First-principles data

We ran vdW-DF-C09 on HP1-silicon(IV) sulfide (-3.6% uniaxial strain parallel to [001]) (remark: doubtful) and found that its hole mass (harmonic mean over directions) is 1.132 m_e.
When monoclinic Al$_{2}$GaP$_{3}$ [Cc] is calculated with PBEsol, the hole mass (harmonic mean over directions) is 0.299 m_e.
When rhombohedral W$_{2}$ZnY$_{2}$Pb$_{2}$O$_{12}$ [R$\bar{3}$] (+1% biaxial strain in (0001), no Poisson relaxation) is calculated with r2SCAN, the hole mass (harmonic mean over directions) is 0.988 m_e, the energy relative to the unstrained cell is 2.436 meV/atom and the mean in-plane stress, positive in tension is 3.371 GPa.
We ran rSCAN on MgZnO2 [P3m1] (+3% uniaxial strain along [11-20], other dimensions held) (remark: doubtful) and found that its hole mass (harmonic mean over directions) is 0.852 m_e.